Simulation summary

With PBEsol + Boltzmann transport with a constant mean free path, we obtain for D023 ZrAl$_{3}$ (I4/mmm) (r2SCAN-relaxed structure) (remark: the same calculation in r2SCAN missed its lab check) a Hall carrier density at 295 K from the absolute value of the average Hall coefficient of 5.47 ×10²² cm⁻³ and a Hall mobility at 295 K divided by the mean free path in nm of 0.597 cm2/V·s.

Calculations on C14 HfAl2 (P63/mmc) (r2SCAN structure) with PBEsol + Boltzmann transport with a constant mean free path (remark: the same calculation in r2SCAN missed its lab check) yield a Hall carrier density at 295 K from the absolute value of the average Hall coefficient of 1.03 ×10²² cm⁻³ and a Hall mobility at 295 K divided by the mean free path in nm of 1.64 cm2/V·s.

Calculations on Sn$_{3}$Zr$_{5}$Si (P6$_{3}$/mcm) (r2SCAN-relaxed structure) with HSE06 + Boltzmann transport with a constant mean free path (remark: the same calculation in r2SCAN missed its lab check; so anisotropic that a polycrystal's value can lie far from the mean) yield a Hall carrier density at 295 K from the absolute value of the average Hall coefficient of 4.17 ×10²² cm⁻³ and a Hall mobility at 295 K divided by the mean free path in nm of 0.636 cm2/V·s.

Calculations on PtSrAs (P6$_{3}$/mmc) (r2SCAN-relaxed structure) with HSE06 + Boltzmann transport with a constant mean free path (remark: the same calculation in r2SCAN missed its lab check; so anisotropic that a polycrystal's value can lie far from the mean) yield a Hall carrier density at 295 K from the absolute value of the average Hall coefficient of 1.11 ×10²² cm⁻³ and a Hall mobility at 295 K divided by the mean free path in nm of 3.62 cm2/V·s.